DFT results

| compound | symmetry | system | theory | remark | result | experiment |
|---|---|---|---|---|---|---|
| IrCoSi2 | P21 | (001) surface, 9.3 Å film | PBE | - | surface energy 1.49 J/m² | - |
| rucklidgeite (PbBi2Te4) | R-3m | - | HSE06 | - | calculated smallest direct gap 0.812 eV | - |
| monoclinic HfO2 | P21/c | (001) surface, 5.2 Å film | PBE | - | ionization energy 7.19 eV | - |
| Pt3SSe5 | P3m1 | Cl substituting for Se (site 4 of 5), 20% Cl | PBE+D3(BJ) | - | lattice constant a 3.721 Å; lattice constant c 14.77 Å; mean distance from the doped site to its 3 nearest neighbours 2.604 Å; change in volume per atom 2.041 % | - |
| Hf3TiS8 | P2/m | - | PBE+D3(BJ) | doubtful | electron effective mass 0.67 electron masses | - |
| InGaP2 | P3m1 | - | PBE | - | formation energy -0.29 eV per atom | - |
| HfN | P6_3/mmc | (10-10) surface, film thickness 10.8 Å | LDA | - | work function 3.98 eV | HfN (Fm-3m): work function 3.7 eV |
| TiTaNbC3 | P3m1 | - | PET-MAD-S 1.6 (machine-learned potential) | - | volume 10.9 Å³ per atom | - |
| GeSiN2O | Cc | (010) surface, film thickness 5.6 Å | PBE0@PBE | - | calculated smallest direct gap 4.252 eV | - |
| Cd3ZnS4 | P-43m | neutral zinc vacancy (V_{Zn}), calculated in a cell of 32 atoms | PBE+D3(BJ) | doubtful: the moment doesn't fit the electron count, so bands are partly filled on this k-mesh | net spin moment of the cell 0.505 μB; largest spin moment on one atom 0.075 μB | - |
| CsPbBrCl2 | P4/mmm | - | LDA (VWN) | doubtful: it includes the strain energy of another functional's geometry | energy of mixing from CsPbBr3 and CsPbCl3 in the Pm-3m structure 1.579 meV/atom | - |
| Cu4NH | P-42m | neutral hydrogen vacancy (V_{H}), biaxially strained by +1.2% in the (001) plane, supercell of 24 atoms, pure-element chemical potentials | LDA | doubtful: it includes the strain energy of another functional's geometry | formation energy 0.43 eV | - |
| B12AsP | R3m | neutral B vacancy (site 3 of 4), 56-atom cell | r²SCAN | - | net spin moment of the cell 1 μB; largest spin moment on one atom 0.156 μB | - |
| phenacite-type Ge3N4 | - | (0001) surface, film thickness 7.7 Å | MACE-MPA-0 (machine-learned potential) | - | surface energy 1.77 J/m² | - |
| CrGeTe2 | Pnnm | (001) surface, film thickness 4.0 Å | LDA | - | surface energy 0.44 J/m² | - |
| CoNiSi4 | P4/mmm | neutral carbon interstitial (C_{i}), 24-atom simulation cell, with respect to the elemental phases | PET-OMat-S (machine-learned potential) | - | formation energy 3.80 eV | - |